Cd2SSe (P3m1), P3m1 order with 12% unlike pairs by vdW-DF-C09 (remark: doubtful: it includes the strain energy of another functional's geometry) => formation energy from the elements -0.6 eV/atom
tin tungsten oxide SnWO5 (Pm), +2.4% uniaxial strain along [100] by SevenNet-0 (machine-learned potential) => strain-induced change in total energy 4.080 meV per atom, longitudinal stress in uniaxial tension (+) or compression (−) 3.613 GPa
CoAl intermetallic (P63/mmc), on the lattice of CoCu by DFT (LDA) (remark: doubtful) => magnetization M 0.0 Bohr magnetons per atom
alpha-Rh2O3, +1.5% biaxial strain in the (10-10) plane, other dimensions held by revTPSS => calculated direct band gap 0.997 eV [experimental value: unstrained Rh2O3 (III, Pbca): band gap = 1.2 eV]
MgZn intermetallic (R-3m) by DFT (LDA) (remark: doubtful: it includes the strain energy of another functional's geometry) => relative total energy (P63/mmc phase taken as zero) 108.5 meV per atom
Sc2InGaO6 (R3) by DFT (PBE) => effective mass of electrons 0.43 m_e
InGaSe2 (I222) by DFT (PBE) => formation energy from the elements -0.4 eV/atom
iron cobalt gallium carbide Fe3Co3Ga2C (P4mm) by DFT (PBEsol) => mean density of states in a window of roughly ±0.2 eV centred on EF 0.716 states/eV per atom, spin polarization ratio near the Fermi energy -61.64 %, maximum atom-resolved spin moment 2.457 μB